First-principles data

Task: estimate the rev-vdW-DF2 result for the reaction Rh(EtCp)* → Rh* + (EtCp)* on Rh(100) (remark: DFT didn't follow the whole path).
Answer: r(Rh···C) of the scissile bond in the transition structure 2.58 angstrom, magnitude of the TS imaginary frequency with the slab atoms held fixed 110 cm^-1, transition-state net Bader charge of the adsorbate -0.22 e and zero-point energy correction to the forward activation energy -0.13 eV